Formula & Space group & Case & Theory & Remark & Result \\
\hline
LiLa$_{2}$CuO$_{2}$S$_{2}$ & #115 & -1.6% biaxial strain parallel to (100) & r²SCAN+D4 & without LO-TO splitting & top zone-centre optical mode 497 cm^-1 \\
MgPd4Zn2Ga & P4/mmm & - & HSE & - & N(E) within ~0.2 eV of E$_{F}$ 0.236 states/eV per atom \\
SnSi3Ge6 & Cm & at 4 GPa & GFN1-xTB (tight binding) & doubtful: the gap is so narrow that the bands may be crossed or inverted & calculated minimum direct band gap 0.148 eV \\
SrTe & F-43m & - & HSE & doubtful: it includes the strain energy of another functional's geometry & total energy with respect to the NaCl-type structure 292.2 meV per atom \\